Formula & Space group & System & Method & Result \\
\hline
hexagonal CoTiGe & P$\bar{6}$2m & under an applied pressure of 2.5 GPa & PBEsol & electronic density of states near the Fermi level (within about 0.2 eV) 0.812 states/eV per atom; spin polarization ratio near the Fermi energy 4.43 %; highest spin magnetic moment among all atomic sites 0.103 μB \\
tetragonal Ga$_{4}$SbSe$_{3}$ & I4/mmm & - & r2SCAN & electronic density of states near the Fermi level (within about 0.2 eV) 0.327 states/eV per atom; G$_{VRH}$ 31.49 GPa; isotropic Young's modulus in the Voigt–Reuss–Hill (VRH) scheme 81.65 GPa; elastic constant C$_{11}$ 109.5 GPa; elastic constant C$_{12}$ 42.05 GPa; elastic constant C$_{13}$ 45.29 GPa \\
orthorhombic Ga$_{4}$PtIrSr$_{2}$ & Amm2 & +1.5% equibiaxial strain in (001) & r2SCAN & electronic density of states near the Fermi level (within about 0.2 eV) 0.400 states/eV per atom; strain-induced change in total energy 4.471 meV/atom; avg. in-plane stress (+ = tension) 2.408 GPa \\
hexagonal zirconium(II) oxide & - & under an applied pressure of 20 GPa & LDA & electronic density of states near the Fermi level (within about 0.2 eV) 0.041 states/eV per atom \\